| crystal | symmetry | case | functional | remark | semilocal ionisation energy [eV] | semilocal electron affinity [eV] |
|---|---|---|---|---|---|---|
| Ba2Sr2ZrW3O6N6(0 1 0) surface | Cc | - | r²SCAN+rVV10 | - | 1.28 | 0.20 |
| LiCuAl2Se4 | I-4 | (101) surface, against: water | r²SCAN+rVV10 | from the mean of two faces 0.5 eV apart; about 0.4 eV less on a face of like energy | 5.61 | 3.35 |
| La3Ga3Al2HfO14(10-10) surface | P321 | against: SiC | r2SCAN | - | 6.67 | 1.74 |
| InGa5O8F2 | C2/m | (001) surface, atoms: as cut | r²SCAN+rVV10 | - | 9.37 | 6.74 |